Calculated properties

ordered Hf0.5Zr0.5AlN2 (#160) by N12 → DOS near EF (about ±0.2 eV) 0.120 states/eV per atom
Ba2Cu3O5 (Immm) by OFR2 → DOS near EF (about ±0.2 eV) 0.302 states/eV per atom
IrB (iridium monoboride) (#63), +3% biaxial strain in (010), no Poisson relaxation by WC → DOS near EF (about ±0.2 eV) 0.127 states/eV per atom
NaRuFeP2 (I-4m2) by WC → DOS near EF (about ±0.2 eV) 0.619 states/eV per atom
URuGa (#189), ε_[0001] = +2.25%, uniaxial by r²SCAN → DOS near EF (about ±0.2 eV) 1.092 states/eV per atom, spin polarization ratio near the Fermi energy 35.12 %, maximum site-projected spin moment 2.006 Bohr magnetons
Zr4ZnC2Bi (#187), biaxial ε∥ = +2%, (10-10) plane by r²SCAN → DOS near EF (about ±0.2 eV) 0.530 states/eV per atom, strain energy 8.812 meV per atom, mean in-plane stress (negative in compression) 3.910 GPa
FePd2PtNi4 (#47) by HSE06 → DOS near EF (about ±0.2 eV) 0.327 states/eV per atom, spin polarization ratio near the Fermi energy -32.59 %, maximum site-projected spin moment 3.643 Bohr magnetons
BaLa2Ir (R-3m) by TM → DOS near EF (about ±0.2 eV) 0.950 states/eV per atom
Ti2Ru7 (Fmmm) by rMS-RPBEl → DOS near EF (about ±0.2 eV) 1.233 states/eV per atom
ZrMnGe (#189), uud spin arrangement by MS-PBEl → DOS near EF (about ±0.2 eV) 0.910 states/eV per atom, spin polarization ratio near the Fermi energy 2.23 %, maximum site-projected spin moment 3.296 Bohr magnetons
NbRuFeIn (#216), biaxial ε∥ = +1.5%, (001) plane by PBEsol → DOS near EF (about ±0.2 eV) 0.268 states/eV per atom, mean magnitude of the group velocity on the Fermi surface 1.987 10⁵ m/s, strain energy 7.209 meV per atom, mean in-plane stress (negative in compression) 5.117 GPa
IrRu8 (I4/mmm) by HSE06 → DOS near EF (about ±0.2 eV) 0.808 states/eV per atom
NbCu2 (#227) by r²SCAN+SOC (remark: doubtful: the run may have ended in a false, metastable or unconverged electronic or spin state) → DOS near EF (about ±0.2 eV) 1.576 states/eV per atom, maximum site-projected spin moment 0.001 Bohr magnetons
WPt4Ag3 (#139), in the WPt4Cu3 lattice by HSE12s → DOS near EF (about ±0.2 eV) 0.306 states/eV per atom
Mn6ZnSn (#187) by r²SCAN (remark: not the ground state) → DOS near EF (about ±0.2 eV) 0.929 states/eV per atom, spin polarization ratio near the Fermi energy 5.28 %, maximum site-projected spin moment 2.600 Bohr magnetons
Co4Pt3Mn2 (#12), biaxial ε∥ = -3.6%, (001) plane by r²SCAN → DOS near EF (about ±0.2 eV) 0.598 states/eV per atom, spin polarization ratio near the Fermi energy -48.31 %, maximum site-projected spin moment 3.800 Bohr magnetons